ThBaTe4 (C2/m), (110) surface plane, thickness t = 17.1 Å by MACE-MPA-0 (machine-learned potential) → surface energy 0.43 J/m²
Al2PSb (R3m), (11-20) surface plane, thickness t = 4.1 Å by r2SCAN meta-GGA → surface energy 0.55 J/m²
CoRuV2Ge2 (Pmn21), (100) surface plane, thickness t = 9.4 Å by PW91 (remark: doubtful: it includes the strain energy of another functional's geometry) → surface energy 1.64 J/m²
hexagonal zinc telluride (P63mc), (11-20) surface plane, thickness t = 8.7 Å by TPSS (remark: doubtful: it includes the strain energy of another functional's geometry) → surface energy 0.19 J/m² [observed: ZnTe (F-43m): surface energy 0.56 J/m² ((110) face, fracture energy, fracture experiments)]
Ba (Fm-3m), (111) surface, 3.6 Å film by DFT (PBEsol) → surface energy 0.41 J/m²
AlIn2As3 (I-4m2), (100) surface plane, thickness t = 4.2 Å by optB88-vdW (remark: doubtful: it includes the strain energy of another functional's geometry) → surface energy 0.60 J/m²
FeAsS (P21/c), (100) surface, 10.4 Å film by DFT (PBE) (remark: doubtful: it includes the strain energy of another functional's geometry) → surface energy 1.07 J/m²
L11 PtCu (R-3m), (10-10) surface, 4.7 Å film by DFT (PBEsol) → surface energy 2.12 J/m²
GaBa3N3 (P63/m), (0001) surface plane, thickness t = 8.5 Å by vdW-DF-C09 (remark: doubtful: it includes the strain energy of another functional's geometry) → surface energy 0.70 J/m²
WC-type molybdenum mononitride, (11-20) surface plane, thickness t = 10.1 Å by DFT (PBE) → surface energy 1.85 J/m²
PtTiSi (Pnma), (001) surface plane, thickness t = 7.3 Å by r²SCAN+SOC (remark: doubtful: it includes the strain energy of another functional's geometry) → surface energy 2.39 J/m²
15R-zinc sulfide, (11-20) surface plane, thickness t = 3.8 Å by PET-OMAD-S (machine-learned potential) → surface energy 0.41 J/m²